formula; system; theory; remark; result
otherwise bare Si(001)-(2×1) strained −3.0% in plane; "reaction SiH2Cl* → SiH2* + Cl* (decomposition of an adsorbed fragment; the group's Cl moves to a surface Si atom that is three or more bonds from its site, and its Si atom bonds to a surface Si atom that is two bonds from its site) at the two atoms of one dimer (Si-SiH2Cl and Si-Cl), cell cross-section 2.22 nm² parallel to the surface"; HSE06-D3(BJ)//r2SCAN+rVV10; "r2SCAN+rVV10 missed its lab check on barriers; a state with two lone dangling bonds may have a lower, spin-polarized form"; "activation barrier 0.48 eV; reverse barrier 0.99 eV"
SiO2(0001) (α-quartz, 9.7 geminal SiOH/nm²); etch step (*O)2Si(OH)2 + H2O(g) → (*O)Si(OH)3 + *OH (H2O breaking the Si-O back bond, with a neighbouring group of the surface as the proton's relay), computational cell spanning 1.44 nm² in the surface plane; HSE06-D3(BJ)//r2SCAN+rVV10 with a CCSD(T) cluster correction; "r2SCAN+rVV10 missed its lab check on barriers; a higher saddle may lie on the way"; "activation barrier (from the adsorbed state) 2.18 eV; transition-state energy (relative to the separated reactants) 1.71 eV; reverse barrier 0.74 eV"